Within r²SCAN, Pb3Ge4 (space group R-3m, #166) is found to have a ρ_calc of 7.061 g/cm³, a ⟨dNN⟩ of 2.612 Å, a lattice parameter a of 4.416 Å, a lattice constant c of 76.21 Å and a mean Pb-site bond distance (CN = 4) of 2.776 Å.
Within GGA-PBEsol, ordered Ga0.4Al0.6P (space group Cm, #8) is found to have a ρ_calc of 3.064 g/cm³, a ⟨dNN⟩ of 2.362 Å, a lattice parameter a of 12.80 Å, a unit cell dimension b of 3.861 Å, a lattice constant c of 9.454 Å and a conventional unit cell angle β of 119.5 °.
CsClBr6 (space group R-3m, #166) was studied in GGA-PBEsol (remark: doubtful), where its ρ_calc equals 3.720 g/cm³.
Within r²SCAN, ordered In1.5Ga0.5SSe2 (space group Cm, #8) is found to have a ρ_calc of 4.080 g/cm³, a ⟨dNN⟩ of 2.409 Å, a lattice parameter a of 13.62 Å, a unit cell dimension b of 7.457 Å, a lattice constant c of 7.285 Å and a conventional unit cell angle β of 119.1 °.
Within GGA-PBEsol, Pd3PtAs8 (space group R-3, #148) is found to have a ρ_calc of 8.625 g/cm³, a ⟨dNN⟩ of 2.455 Å, a lattice parameter a of 8.463 Å, a lattice constant c of 10.37 Å, a mean separation ⟨d⟩ between platinum and its 6 closest neighbors of 2.498 Å and a mean separation ⟨d⟩ between palladium and its 6 closest neighbors of 2.496 Å.
Within r²SCAN, Y2RuSi (space group Amm2, #38) is found to have a ρ_calc of 5.816 g/cm³, a ⟨dNN⟩ of 2.694 Å, a lattice parameter a of 3.796 Å, a unit cell dimension b of 4.259 Å, a lattice constant c of 10.84 Å and a mean Ru-site bond distance (CN = 2) of 2.434 Å.
NiIn4Cu2 (space group I4/mmm, #139) was studied in r²SCAN, where its ρ_calc equals 8.548 g/cm³, its ⟨dNN⟩ equals 2.730 Å, its lattice parameter a equals 6.261 Å, its lattice constant c equals 6.394 Å and its mean In-site bond distance (CN = 10) equals 2.890 Å.
Within r²SCAN, CsCdClBr2 (space group P21/m, #11) is found to have a ρ_calc of 4.181 g/cm³, a ⟨dNN⟩ of 2.792 Å, a lattice parameter a of 8.841 Å, a unit cell dimension b of 4.294 Å, a lattice constant c of 9.407 Å and a conventional unit cell angle β of 101.5 °.